DFT results

r2SCAN ΔSCF gives an In atom (with a share of the trapped electrons; neighbours O at 2.18, 2.19, 2.22, 2.25 and 2.32 Å; nearest metal In at 2.86 Å; 4.14 Å from the defect) at interstitial H (charge -1; as a hydroxyl; nearest metals Ga at 2.3 Å, In at 2.4 Å, In at 2.4 Å, Zn at 2.5 Å and Ga at 2.5 Å) in amorphous 2:2:1 indium-gallium-zinc oxide (remark: not checked against measurements; a learned potential made the glass; it may ionize in a larger cell; metals trap two of the electrons, and in HSE06 such forms are almost never as stable as charge +1; without the cell's charged background, about 0.2 eV higher per unit of positive charge) a core-electron binding energy shift ΔCEBE of In 3d from the In mean in the defect-free film of -0.73 eV. HSE06 ΔSCF on r2SCAN geometries predicts that an In atom (neighbours O at 2.06, 2.07, 2.13, 2.16 and 2.26 Å; nearest metal Ga at 2.92 Å; 2.65 Å from the defect) at interstitial H (charge +1; as a hydroxyl; nearest metals In at 2.5 Å, In at 2.7 Å, Ga at 2.7 Å, In at 2.8 Å and In at 2.9 Å) in amorphous 10:1:1 indium-gallium-zinc oxide (remark: not checked against measurements; a learned potential made the glass; includes a lasting rearrangement of the glass; without the cell's charged background, about 0.2 eV higher per unit of positive charge) has a core-electron binding energy shift ΔCEBE of In 3d from the In mean in the defect-free film of 0.28 eV. r2SCAN ΔSCF predicts that an In atom (with a share of the trapped electrons; neighbours O at 2.15, 2.21, 2.27 and 2.28 Å; nearest metal In at 2.80 Å; 1.74 Å from the defect) at an O vacancy (charge 0; the missing O was bonded to 3 In; nearest metals In at 1.7 Å, In at 2.0 Å, In at 2.6 Å, Zn at 3.3 Å and In at 3.6 Å) in amorphous 3:1:1 indium-gallium-zinc oxide (remark: not checked against measurements; a learned potential made the glass) has a core-electron binding energy shift ΔCEBE of In 3d from the In mean in the defect-free film of -0.24 eV. HSE06 ΔSCF on r2SCAN geometries predicts that the nearest metal to an H on metal at an O vacancy holding one H (charge -1; with two electrons trapped on metals) in a-InGaZnO4 model prepared by cooling at 3 K/ps (remark: not checked against measurements; a learned potential made the glass; without the cell's charged background, about 0.2 eV higher per unit of positive charge; most sites may ionize in a larger cell; most sites are probably less stable than at charge +1) has an avg. ΔBE(In 3d) (5 In sites, vs. mean In BE of the defect-free film) of -0.19 eV, a minimum In 3d core-level binding-energy shift over 5 In sites (relative to the In mean in the defect-free film) of -0.60 eV and an E_b(In 3d, highest of 5 In sites) − E_b(In 3d, defect-free film mean) of 0.22 eV. r2SCAN ΔSCF gives the In_{As} defect in CuAu-I ordered As2GaIn (In and Ga in alternate (001) planes (the real alloy is mostly random), charge 0, atom: In with 2 Ga at 2.53 Å and 2 In at 2.86 Å, part of the defect) (remark: such values missed their lab check, which had only other elements; one k-point can split like atoms by about 0.3 eV; less sure, as charge may have moved towards the hole) a ΔE_B(In 3d) relative to the perfect crystal of -0.54 eV and a core-hole screening component of the indium 3d XPS chemical shift vs. the defect-free crystal of -0.36 eV. LAK ΔSCF on r2SCAN geometries gives a metal with a share of the trapped electrons at interstitial H (charge -1; with two electrons trapped on metals) in amorphous 1:1:4 indium-gallium-zinc oxide (remark: not checked against measurements; a learned potential made the glass; without the cell's charged background, about 0.2 eV higher per unit of positive charge; some sites may ionize in a larger cell; some sites aren't minima in HSE06; some sites include a lasting rearrangement of the glass; most sites are probably less stable than at charge +1) an avg. ΔBE(In 3d) (16 In sites, vs. mean In BE of the defect-free film) of -0.53 eV, a minimum In 3d core-level binding-energy shift over 16 In sites (relative to the In mean in the defect-free film) of -0.84 eV, an E_b(In 3d, highest of 16 In sites) − E_b(In 3d, defect-free film mean) of -0.13 eV, a site-averaged In 3d CLS in 3-fold oxygen coordination (8 sites, site BE minus mean In BE in the defect-free film) of -0.51 eV and a site-averaged In 3d CLS in 4-fold oxygen coordination (7 sites, site BE minus mean In BE in the defect-free film) of -0.55 eV. r2SCAN ΔSCF predicts that an In atom (with a share of the trapped electrons; neighbours O at 2.10, 2.17, 2.20 and 2.47 Å; nearest metal In at 2.86 Å; 2.66 Å from the defect) at interstitial H (charge -1; as a hydroxyl; nearest metals Ga at 2.4 Å, Ga at 2.5 Å, In at 2.7 Å, Ga at 2.8 Å and In at 3.0 Å) in In-Ga-O in the amorphous phase (In:Ga at. ratio 3:1) (remark: not checked against measurements; a learned potential made the glass; it may ionize in a larger cell; metals trap two of the electrons, and in HSE06 such forms are almost never as stable as charge +1; includes a lasting rearrangement of the glass; without the cell's charged background, about 0.2 eV higher per unit of positive charge) has a core-electron binding energy shift ΔCEBE of In 3d from the In mean in the defect-free film of -0.48 eV. LAK ΔSCF on r2SCAN geometries predicts that an In atom (with a share of the trapped electrons; neighbours O at 2.12, 2.13, 2.22, 2.28 and 2.52 Å; nearest metal Zn at 2.67 Å; 1.97 Å from the defect) at an O vacancy (charge 0; the missing O was bonded to 2 In and 2 Zn; nearest metals In at 2.0 Å, Zn at 2.0 Å, Zn at 2.1 Å, In at 2.4 Å and Zn at 3.4 Å) in amorphous In-Zn oxide (In:Zn = 1:2) (remark: not checked against measurements; a learned potential made the glass; it may ionize in a larger cell) has a core-electron binding energy shift ΔCEBE of In 3d from the In mean in the defect-free film of -0.65 eV. HSE06 ΔSCF on r2SCAN geometries gives an In atom (neighbours O at 2.12, 2.15, 2.15 and 2.26 Å; H at 1.79 Å; nearest metal Ga at 3.08 Å; 1.79 Å from the defect) at an O vacancy holding one H (charge +1; as H on metal; the missing O was bonded to 4 In; nearest metals In at 2.0 Å, In at 2.3 Å, In at 2.6 Å, In at 2.6 Å and In at 3.5 Å) in amorphous 4:1:1 indium-gallium-zinc oxide (remark: not checked against measurements; a learned potential made the glass; without the cell's charged background, about 0.2 eV higher per unit of positive charge) a core-electron binding energy shift ΔCEBE of In 3d from the In mean in the defect-free film of 0.08 eV. r2SCAN ΔSCF predicts that an In atom (with a share of the trapped electrons; neighbours O at 2.12, 2.15, 2.22 and 2.23 Å; nearest metal In at 3.11 Å; 2.85 Å from the defect) at interstitial H (charge -1; as a hydroxyl; nearest metals In at 2.6 Å, In at 2.7 Å, In at 2.8 Å, In at 2.9 Å and In at 2.9 Å) in amorphous In-Zn oxide (In:Zn = 5:1) (remark: not checked against measurements; a learned potential made the glass; it may ionize in a larger cell; metals trap two of the electrons, and in HSE06 such forms are almost never as stable as charge +1; includes a lasting rearrangement of the glass; without the cell's charged background, about 0.2 eV higher per unit of positive charge) has a core-electron binding energy shift ΔCEBE of In 3d from the In mean in the defect-free film of -0.61 eV. r2SCAN ΔSCF predicts that the H_{i}-O_{P} associate in indium phosphide (charge +2, atom: In with 1 O at 2.29 Å and 3 P at 2.53 to 2.56 Å, 2.3 Å from the defect) (remark: such values missed their lab check, which had only other elements; one k-point can split like atoms by about 0.3 eV) has a ΔE_B(In 3d) relative to the perfect crystal of 0.84 eV, an initial-state In 3d binding-energy shift with respect to the pristine crystal of 0.70 eV and a core-hole screening component of the indium 3d XPS chemical shift vs. the defect-free crystal of 0.14 eV. r2SCAN ΔSCF gives an In atom (neighbours O at 2.06, 2.12, 2.15 and 2.17 Å; H at 1.82 Å; nearest metal Zn at 2.95 Å; 1.82 Å from the defect) at interstitial H (charge -1; as H on metal; nearest metals In at 1.8 Å, Ga at 2.7 Å, Ga at 2.7 Å, Zn at 2.8 Å and Zn at 2.9 Å) in amorphous 1:3:2 indium-gallium-zinc oxide (remark: not checked against measurements; a learned potential made the glass; usually not the lowest form at this charge; without the cell's charged background, about 0.2 eV higher per unit of positive charge) a core-electron binding energy shift ΔCEBE of In 3d from the In mean in the defect-free film of -0.56 eV. r2SCAN ΔSCF predicts that an In atom (neighbours O at 2.10, 2.21, 2.28, 2.37 and 2.45 Å; H at 1.84 Å; nearest metal In at 3.12 Å; 1.84 Å from the defect) at interstitial H (charge -1; as H on metal; nearest metals In at 1.8 Å, Zn at 1.9 Å, In at 2.5 Å, In at 2.8 Å and Zn at 2.8 Å) in In-Zn-O in the amorphous phase (In:Zn at. ratio 1:1) (remark: not checked against measurements; a learned potential made the glass; usually not the lowest form at this charge; without the cell's charged background, about 0.2 eV higher per unit of positive charge) has a core-electron binding energy shift ΔCEBE of In 3d from the In mean in the defect-free film of 0.21 eV. HSE06 ΔSCF gives an In atom (bonded to 3 As at 2.68 to 2.75 Å and 1 In at 3.07 Å; 2.1 Å from the defect's centre; 6.8 Å into the In0.5Ga0.5As from the interface) at an As vacancy (charge +1; 7.9 Å into the In0.5Ga0.5As from the interface) in a stack of Al2O3/cation-terminated In0.5Ga0.5As(001) (remark: atoms' shifts narrowly missed their lab check; one small model of the interface; the alloy is an ordered stand-in) a shift in the indium 3d core-electron binding energy from its mean inside the pristine In0.5Ga0.5As of 0.21 eV. HSE06 ΔSCF on r2SCAN geometries predicts that an In atom (neighbours O at 2.11, 2.13, 2.16 and 2.22 Å; H at 1.83 Å; nearest metal In at 3.19 Å; 1.83 Å from the defect) at interstitial H (charge -1; as H on metal; nearest metals In at 1.8 Å, In at 2.2 Å, In at 2.8 Å, In at 3.4 Å and In at 3.5 Å) in In2O3 (amorphous) (remark: not checked against measurements; a learned potential made the glass; usually not the lowest form at this charge; without the cell's charged background, about 0.2 eV higher per unit of positive charge) has a core-electron binding energy shift ΔCEBE of In 3d from the In mean in the defect-free film of -0.06 eV. r2SCAN ΔSCF on HSE06 geometries predicts that an In atom (bonded to 4 O at 2.03 to 2.49 Å and 1 N at 2.09 Å; bonded to the added N; at the interface) at an O vacancy with added N (charge -1; 0.9 Å into the amorphous InGaZnO4 from the interface) in a stack of amorphous SiO2 on amorphous InGaZnO4 (remark: atoms' shifts narrowly missed their lab check; one small model of the interface) has an In 3d BE shift vs. the same atom without the defect of -0.89 eV. HSE06 ΔSCF on r2SCAN geometries predicts that an In atom (with a share of the trapped electrons; neighbours O at 2.19, 2.25, 2.27, 2.31 and 2.34 Å; nearest metal In at 2.97 Å; 4.12 Å from the defect) at interstitial H (charge -1; as a hydroxyl; nearest metals In at 2.4 Å, In at 2.6 Å, In at 2.7 Å, In at 2.8 Å and Ga at 3.1 Å) in amorphous In-Ga oxide (In:Ga = 2:1) (remark: not checked against measurements; a learned potential made the glass; metals trap two of the electrons, and in HSE06 such forms are almost never as stable as charge +1; without the cell's charged background, about 0.2 eV higher per unit of positive charge) has a core-electron binding energy shift ΔCEBE of In 3d from the In mean in the defect-free film of -0.26 eV. PBEsol ΔSCF on HSE06 geometries predicts that an In atom (bonded to 6 O at 2.07 to 2.46 Å; 3.1 Å from the defect's centre; 1.4 Å into the amorphous In3GaZn2O8 from the interface) at interstitial H (charge +1; 1.2 Å into the amorphous Al2O3 from the interface) in a stack of amorphous In3GaZn2O8 capped with amorphous Al2O3 (remark: atoms' shifts narrowly missed their lab check; one small model of the interface; includes a wider rearrangement of the stack) has a ΔE_B(In 3d) referenced to the average line position inside the a-In3GaZn2O8 layer without the defect of 0.55 eV, an initial-state part of ΔE_B(In 3d) w.r.t. the mean E_B of interior sites in amorphous In3GaZn2O8 with the defect absent of 0.49 eV and a core-hole screening part of the indium 3d XPS peak shift from the mean position inside the defect-free amorphous In3GaZn2O8 layer of 0.06 eV. r2SCAN ΔSCF gives an In atom (with a share of the trapped electrons; neighbours O at 2.12, 2.23, 2.29 and 2.51 Å; H at 2.33 Å; nearest metal In at 2.98 Å; 2.1 Å from the defect) at an O vacancy holding one H (charge -1; as H on metal; the missing O was bonded to 2 In and 1 Zn; nearest metals Zn at 1.8 Å, In at 2.1 Å, In at 2.3 Å, In at 3.3 Å and In at 3.4 Å) in amorphous 2:1:3 indium-gallium-zinc oxide (remark: not checked against measurements; a learned potential made the glass; metals trap two of the electrons, and in HSE06 such forms are almost never as stable as charge +1; includes a lasting rearrangement of the glass; without the cell's charged background, about 0.2 eV higher per unit of positive charge) a core-electron binding energy shift ΔCEBE of In 3d from the In mean in the defect-free film of -0.13 eV. HSE06 ΔSCF on r2SCAN geometries gives the metal atom (of those within 4 Å) whose 1s level changes most at an O vacancy (charge +2) in amorphous In-Ga-Zn oxide (In:Ga:Zn = 1:1:2) (remark: not checked against measurements; a learned potential made the glass; without the cell's charged background, about 0.2 eV higher per unit of positive charge; most sites include a lasting rearrangement of the glass) an avg. ΔBE(In 3d) (6 In sites, vs. mean In BE of the defect-free film) of 0.18 eV, a minimum In 3d core-level binding-energy shift over 6 In sites (relative to the In mean in the defect-free film) of -0.45 eV and an E_b(In 3d, highest of 6 In sites) − E_b(In 3d, defect-free film mean) of 0.48 eV. HSE06 ΔSCF on r2SCAN geometries gives an In atom (neighbours O at 2.05, 2.14 and 2.15 Å; H at 1.80 and 2.18 Å; nearest metal Zn at 3.25 Å; 1.8 Å from the defect) at an O vacancy holding two H (charge 0; as two H on metals; the missing O was bonded to 2 In and 1 Ga; nearest metals In at 1.8 Å, Ga at 2.1 Å, In at 2.4 Å, Ga at 3.1 Å and Zn at 3.4 Å) in amorphous 3:1:2 indium-gallium-zinc oxide (remark: not checked against measurements; a learned potential made the glass; includes a lasting rearrangement of the glass) a core-electron binding energy shift ΔCEBE of In 3d from the In mean in the defect-free film of 0.18 eV. HSE06 ΔSCF on r2SCAN geometries gives an In atom (neighbours O at 2.12, 2.13, 2.15, 2.16 and 2.20 Å; nearest metal Zn at 3.05 Å; 2.19 Å from the defect) at an O vacancy (charge +2; the missing O was bonded to 1 In, 1 Ga and 2 Zn; nearest metals In at 2.2 Å, Zn at 2.6 Å, Zn at 2.8 Å, Ga at 2.9 Å and Zn at 3.0 Å) in amorphous 5:1:6 indium-gallium-zinc oxide (remark: not checked against measurements; a learned potential made the glass; the structure isn't a minimum in HSE06; without the cell's charged background, about 0.2 eV higher per unit of positive charge) a core-electron binding energy shift ΔCEBE of In 3d from the In mean in the defect-free film of 0.58 eV. r2SCAN ΔSCF predicts that an In atom (neighbours O at 2.12, 2.12, 2.22, 2.23 and 2.41 Å; H at 1.78 Å; nearest metal Ga at 3.33 Å; 1.78 Å from the defect) at an O vacancy holding two H (charge 0; as two H on metals; the missing O was bonded to 3 In; nearest metals In at 2.0 Å, In at 2.2 Å, In at 2.3 Å, Ga at 3.0 Å and Zn at 3.1 Å) in amorphous 4:2:3 indium-gallium-zinc oxide (remark: not checked against measurements; a learned potential made the glass) has a core-electron binding energy shift ΔCEBE of In 3d from the In mean in the defect-free film of 0.01 eV. r2SCAN ΔSCF predicts that an In atom (with a share of the trapped electrons; neighbours O at 2.12, 2.23, 2.25, 2.25 and 2.29 Å; nearest metal Zn at 3.07 Å; 2.61 Å from the defect) at interstitial H (charge -1; as a hydroxyl; nearest metals In at 2.5 Å, In at 2.6 Å, In at 2.6 Å, In at 2.7 Å and Zn at 3.4 Å) in amorphous In-Ga-Zn oxide (In:Ga:Zn = 5:1:3) (remark: not checked against measurements; a learned potential made the glass; it may ionize in a larger cell; metals trap two of the electrons, and in HSE06 such forms are almost never as stable as charge +1; includes a lasting rearrangement of the glass; without the cell's charged background, about 0.2 eV higher per unit of positive charge) has a core-electron binding energy shift ΔCEBE of In 3d from the In mean in the defect-free film of -0.43 eV.